Simulation summary

Formula & Symmetry & Theory & Remark & Result & lab value \\
\hline
CsNaPdH$_2$ & Cmcm & evGW0 from PBE & - & smallest direct gap from eigenvalue self-consistent GW0 1.20 eV & - \\
ThB$_4$ & P4/mbm & DFT (PBE) & - & density 8.44 g/cm3; decomposition energy (negative if stable) -143 meV per atom; cohesive energy (E$_{coh}$) 6.88 eV/atom; Fermi-level density of states 0.23 per eV per atom & density 8.45 g/cm³ (tetragonal), cohesive energy 6.38 eV per atom (tetragonal, atomization energy from thermochemical data at 298 K) \\
TlSe-type In$_{0.5}$Ga$_{0.5}$Se & - & r2SCAN+rVV10 & - & shear modulus μ 19 GPa; E 48 GPa & - \\
Gd5Pd2Bi & I4/mcm & DFT (PBE) & - & E$_f$ -0.7 eV/atom & - \\
K2TiP2 & Ibam & HSEsol & - & atomic volume 28 Å^3/atom & - \\
EuSiF6 & P-31c & r2SCAN meta-GGA & the magnetic order is undecided & site magnetic moment (max.) 6.78 μB; saturation magnetisation μ_0M_s 0.70 T; energetic preference for ferromagnetism over the lowest-lying alternative ordering 0.0 meV per magnetic atom & - \\
Li$_2$CrO$_3$ & P-1 & r2SCAN+U & - & E$_f$ -2.1 eV/atom & - \\
zircon-type TiSiO$_4$ & - & r2SCAN meta-GGA & - & shear modulus μ 108 GPa; E 284 GPa & - \\
Ni$_7$O$_8$ & P2$_1$/m & HSE06 hybrid DFT & - & E$_g$ (HSE06) 1.41 eV & - \\
TiVF$_6$ & P312 & HSE06 hybrid DFT & - & site magnetic moment (max.) 2.24 μB; saturation magnetisation μ_0M_s 0.35 T; energetic preference for ferromagnetism over the lowest-lying alternative ordering 1 meV per magnetic atom & - \\
EuCuSi & P6$_3$/mmc & r2SCAN meta-GGA & - & shear modulus μ 38 GPa; E 97 GPa & - \\
Na$_3$SbTe$_4$ & P-43m & r2SCAN+rVV10 & - & shear modulus μ 1.6 GPa; E 4.4 GPa & - \\